Na₃Sb₃O₆(AsO₄)₂ (space group P2₁/c, no. 14), sodium self-interstitial by r2SCAN -> binding energy (BE) of one additional Na atom 0.83 eV, volume occupied by a single inserted Na atom 25.1 Å3, single-Na insertion potential 0.83 V, difference in total cell magnetic moment (with minus without one interstitial Na atom) 0.00 μB, initial Na insertion voltage 0.83 V